DFT results

## NiCl2(10-14), reaction Ni* + Cl* + iPrOH(g) → Ni(OiPr)* + HCl(g) at a top Ni atom (originally bonded to 5 Cl), 1.44 nm² surface cell
RPBE//r2SCAN+rVV10 results
remark: not checked against measurements
reaction energy of the ligand's uptake: 1.36 eV

## clean β-Ga2O3(010), reaction Ga(hfac)2* + Hhfac(g) → Ga(hfac)3* + H* (on O) at a top Ga atom (originally bonded to 3 O), 1.37 nm² surface cell
rev-vdW-DF2//r2SCAN+rVV10 results
remark: not checked against measurements; a state may be metastable; crowded by its periodic images; the surface is metastable, as it has a lower form
reaction energy of the ligand's uptake: -1.67 eV

## chlorine-terminated m-HfO2(-111) with a Cl surface density of 9.2 nm⁻², reaction Hf* + Cl* + H(Me2amd)(g) → Hf(Me2amd)* + HCl(g) (Me2amd = N,N'-dimethylacetamidinate) at a top Hf atom (originally bonded to 4 O and 3 Cl), 1.31 nm² surface cell
HSE06-D3(BJ)//r2SCAN+rVV10 results
remark: not checked against measurements; includes the strain of a crowded layer; may include a rearrangement of the surface
reaction energy of the ligand's uptake: -0.73 eV

## 5-fold site of α-AlF3(01-12), reaction Al(CO)* + CO(g) → Al(CO)2* at a top Al atom (originally bonded to 5 F), 1.92 nm² surface cell
HSE06-D3(BJ)//r2SCAN+rVV10 results
remark: not checked against measurements; a state may be metastable
reaction energy of the ligand's uptake: 1.94 eV